DFT results

1. hafnium phosphide (HfP) [P63/mmc, #194]: r2SCAN meta-GGA mean atomic volume 18.4 Å3/atom
2. Zn8Pb5S8 [P3m1, #156]: r2SCAN meta-GGA mean atomic volume 23.0 Å3/atom